SnHfGe2O8 [Imm2]; SG4; hole mass (harmonic mean over directions): 1.565 m_e
InGa5NP4As [R3]; r2SCAN+D3(BJ)-ATM; hole mass (harmonic mean over directions): 0.251 m_e; energy of mixing from In6NP4As and Ga6NP4As in the R3 structure: 2.941 meV/atom
Bi2RaO6 [C2/m]; r²SCAN (remark: doubtful); hole mass (harmonic mean over directions): 1.853 m_e
InGa5Se5S [Cm], sheet, 2 layers; r2SCAN+D3(BJ)-ATM; hole mass (harmonic mean over directions): 3.731 m_e
Hg3BeTe3S [R3m]; PBEsol; hole mass (harmonic mean over directions): 0.114 m_e; shear modulus (Hill average): 15.61 GPa; Young's modulus (Hill average): 42.17 GPa; highest zone-centre vibration of the computed cell: 526.2 cm⁻¹; energy of mixing from BeHg3Te4 and BeHg3S4 in the P-43m structure: 20.75 meV/atom; Poisson's ratio (Hill average): 0.351
PdTeO3 [P21/m], 2D slab, 1 layer; r²SCAN; hole mass (harmonic mean over directions): 1.701 m_e
Al3InP2Sb2 [C2]; MS2; hole mass (harmonic mean over directions): 0.289 m_e
MgZn2S2Se [Imm2]; SOGGA; hole mass (harmonic mean over directions): 0.441 m_e; shear modulus (Hill average): 23.88 GPa; Young's modulus (Hill average): 64.13 GPa; Poisson's ratio (Hill average): 0.343; longitudinal speed of sound in a polycrystal: 5.060 km/s
SnCaBaP2 [Cmc21]; r²SCAN (remark: doubtful); hole mass (harmonic mean over directions): 0.362 m_e
Pt3NiO8 [P-3m1]; r2SCAN+rVV10; hole mass (harmonic mean over directions): 2.323 m_e; energy of mixing from NiO2 and PtO2 in the P-3m1 structure: 21.21 meV/atom
SrLi2Na2P2 [R-3m]; PBEsol (remark: doubtful); hole mass (harmonic mean over directions): 0.406 m_e
In2BP3 [I-4m2]; mTASK; hole mass (harmonic mean over directions): 0.222 m_e
SnMg2Ge2O8 [C2/m]; MS2; hole mass (harmonic mean over directions): 2.843 m_e
ordered La2Te2.75S0.25 [C2]; r²SCAN; hole mass (harmonic mean over directions): 0.684 m_e; energy of mixing from La2Te3 and La2S3 in the Fddd structure: 10.08 meV/atom
AlCoTaLi [F-43m]; r²SCAN; hole mass (harmonic mean over directions): 0.469 m_e
In3Y3Se5S [Cm]; r²SCAN; hole mass (harmonic mean over directions): 0.286 m_e; highest zone-centre vibration of the computed cell: 237.6 cm⁻¹; energy of mixing from YInSe2 and YInS2 in the R3m structure: -0.922 meV/atom
ZrSnGeSiO8 [Pm]; r²SCAN; hole mass (harmonic mean over directions): 1.581 m_e; highest zone-centre vibration of the computed cell: 865.6 cm⁻¹
ZnMgCd2O4 [P1]; PBEsol; hole mass (harmonic mean over directions): 0.386 m_e; energy of mixing from CdZnO2 and CdMgO2 in the Cm structure: -0.606 meV/atom
TiCsTe2 [C2/c]; PBEsol (remark: doubtful: the gap is so narrow that the bands may be inverted); hole mass (harmonic mean over directions): 2.926 m_e
Lu2CsBr7 [Cmmm]; r²SCAN (remark: doubtful: two programs disagree under PBEsol); hole mass (harmonic mean over directions): 1.853 m_e
Bi2FeF8 [C2/m]; HISS (remark: doubtful); hole mass (harmonic mean over directions): 5.026 m_e
Ag4Ta3NbO12 [Im-3m]; r²SCAN; hole mass (harmonic mean over directions): 1.599 m_e
Mn2NiO8 [P-3]; r²SCAN; hole mass (harmonic mean over directions): 1.567 m_e; largest spin moment on one atom: 1.496 μB
Zn3Mg2Se2Te3 [R3m]; EV93; hole mass (harmonic mean over directions): 0.372 m_e
Sn2SiGeS4Se4 [P1]; BEEF-vdW (remark: doubtful); hole mass (harmonic mean over directions): 0.599 m_e
ordered WS1.5Te0.5 [P2/m], 2D slab, 2 layers; r2SCAN+D3(BJ); hole mass (harmonic mean over directions): 1.808 m_e
Cs2Ti2TeSe3 [P1]; r²SCAN (remark: doubtful); hole mass (harmonic mean over directions): 4.018 m_e
SnPb3MgS5 [R3m]; r²SCAN; hole mass (harmonic mean over directions): 0.190 m_e
Cu2Ba2O3 [C2/m]; r²SCAN (remark: doubtful); hole mass (harmonic mean over directions): 3.946 m_e
AuAgK2SeS [Cm]; r2SCAN+SOC; hole mass (harmonic mean over directions): 0.344 m_e
Ga2Se5 [C2/m]; r2SCAN+D3(BJ); hole mass (harmonic mean over directions): 0.730 m_e
Zn3Cd2S4Se [Imm2]; LDA; hole mass (harmonic mean over directions): 0.323 m_e